Calculated properties

| formula | symmetry | case | functional | remark | result |
|---|---|---|---|---|---|
| CaP4O11(010) | P21/c, #14 | O termination above O, O, O, P and P | DFT-r2SCAN | - | occupied surface-state energy referenced to the valence band top 1.15 eV; half the trace of the surface stress tensor (tensile positive) 0.1 N/m |
| monoclinic ZrO2 | - | Ti–Ca defect pair (Ti(Zr)–Ca(Zr)) | DFT-r2SCAN | the host may rearrange around Ca_Zr–Ti_Zr(+1); a lower state of Ca_Zr–Ti_Zr(+1) may be missing; the host may rearrange around Ca_Zr(0) | binding energy of the complex ((Ca(Zr)–Ti(Zr))^{1+} from Ca(Zr)^{0} + Ti(Zr)^{1+}, positive = bound) 0.88 eV |
| Ba3Al3As5 | R-3c, #167 | Si substituting for Al (Si(Al)), site 36f at 0.03 0.48 0.05 | DFT-HSE06 | further charges may be stable | (1+/1-) transition level above the valence band 1.44 eV; (1+/1-) transition level below the conduction band 0.51 eV |
| AlMoO4(010) | Cmmm, #65 | O termination above AlMoO2 | r2SCAN+U | - | occupied surface-state energy referenced to the valence band top 0.69 eV; half the trace of the surface stress tensor (tensile positive) 1.1 N/m |
| BaHfN2 | P4/nmm, #129 | N vacancy (V(N)), site 2c at 0.25 0.25 0.68 | r2SCAN with HSE06 band edges | further charges may be stable | 300 K emission peak width (FWHM) for capture of a CBM electron by the +2 charge state 0.37 eV |
| KLi2AsSe4 | I-42m, #121 | Si substituting for As (Si(As)) | r2SCAN+rVV10 with HSE06 band edges | further charges may be stable | unpaired electron count at charge 0 1; unpaired electron count at charge -1 0.00 |
| Ba2VSi2O8(110) | P4bm, #100 | Ba termination above 2 O and, on the other side, SiO termination above 2 O | r2SCAN+U | - | mean surface energy γ 1.14 J/m2; unoccupied surface-state position below the conduction band edge 0.78 eV; mean tensile surface stress averaged over in-plane directions 0.2 N/m |
| In3PO4 | P63, #173 | Cl substituting for O (Cl(O)), site 6c at 0.13 0.55 0.62, in the growth that favours it most | r2SCAN with HSE06 band edges | - | defect formation energy at mid-gap 1.93 eV |